First-principles data

La6 O6 Se3 Te2 Zn2 in I-4m2, #119; HSEsol; magnetic moment: 0.0 Bohr magnetons per atom
YScN2 (yttrium scandium nitride) in R-3m, #166; HSE06; calculated bandgap: 0.9 eV
SeO2 in Pbca; r2SCAN+rVV10; E_ST (hole): 0.11 eV; self-trapped hole level depth: 1.35 eV
SrMgTe2 (strontium magnesium telluride) in P2/m, #10; DD-r2SCANH with spin-orbit coupling; calculated bandgap: 3.0 eV
intermetallic Ti3Co2Au2 in I4/mmm, #139; r2SCAN; formation energy: -0.4 eV per atom
Ta2Co3Ga in P63/mmc; r2SCAN; mean energy for a set of vacant lattice sites: 2.25 eV
RbScHf2Te6 (rubidium scandium hafnium telluride) in P-31m, #162; r2SCAN+rVV10; density: 5.42 g/cc; E_compound − E_competing phases: 12 meV per atom; cohesive energy E_c: 4.51 eV per atom
CeRhO3 (cerium rhodium oxide) in Pnma, #62; r2SCAN+U; highest magnetic moment on any atom: 0.81 Bohr magnetons; magnetization: 0.19 T; abs((N_↑ − N_↓)/(N_↑ + N_↓)) at E_F: 99 %; magnetic energy difference ΔE = E_other − E_FM (lowest-energy other order): 7 meV per magnetic atom
F2 Mg3 O12 Ta4 in P3, #143; r2SCAN; magnetic moment: 0.0 Bohr magnetons per atom
Pb2SnO4 in P42/mbc; r2SCAN for the defects, against the other code's G0W0 band edges; p-type pinning level above the G0W0 valence band edge: 0.73 eV; n-type doping limit below the G0W0 CBM: -0.12 eV
Hf3Ir2CuInSb2 in Imm2; r2SCAN; calculated smallest direct gap: 1.09 eV
Li2In5As3Te4 in I-4m2; r2SCAN+rVV10; compression modulus: 38 GPa
intermetallic Na2Y2Cd3 in I4/mmm, #139; r2SCAN+rVV10; magnetic moment: 0.0 Bohr magnetons per atom
ScTi5N4 in Pmmm, (001) surface; r2SCAN; surface energy per unit area: 1.9 J m⁻²
Cs1 Sb1 Se2 in P21/c, #14; r2SCAN; density: 4.64 g/cc; E_compound − E_competing phases: -18 meV per atom; cohesive energy E_c: 2.92 eV per atom; vs measured: density = 4.92 g/cm³ (direct density measurement)
Zr4AlN2 in Cmcm; r2SCAN; density: 6.29 g/cc; E_compound − E_competing phases: 53 meV per atom; cohesive energy E_c: 6.42 eV per atom; DOS at the Fermi level: 0.37 per eV per atom
As1 La1 S1 in Pnma, #62; r2SCAN; compression modulus: 72 GPa
filled skutterudite Co4SnSb12; r2SCAN; average volume per atom: 22 A^3/atom
K3Ta(O2)4 in I-42m; PBE0; calculated smallest direct gap: 6.33 eV; density: 3.78 g/cc; E_compound − E_competing phases: 119 meV per atom
Cd2 Se2 Te1 Zn1 in P3m1, #156; r2SCAN; magnetic moment: 0.0 Bohr magnetons per atom
As1 Be4 Gd1 Hg15 Se19 in P1, #1; r2SCAN+rVV10 (remark: the magnetic order is undecided); highest magnetic moment on any atom: 6.99 Bohr magnetons; magnetization: 0.08 T; magnetic energy difference ΔE = E_other − E_FM (lowest-energy other order): -3 meV per magnetic atom
intermetallic YMg2 in Cmcm, #63; r2SCAN; density: 2.98 g/cc; E_compound − E_competing phases: 24 meV per atom; cohesive energy E_c: 2.61 eV per atom; DOS at the Fermi level: 0.52 per eV per atom
Mg16ReSb7N24 in Pm; r2SCANh; calculated E_g^SOC: 0.73 eV; density: 4.58 g/cc; E_compound − E_competing phases: 38 meV per atom
Mo3Te4 in R-3, (11-23) surface; r2SCAN+rVV10; surface energy per unit area: 0.6 J m⁻²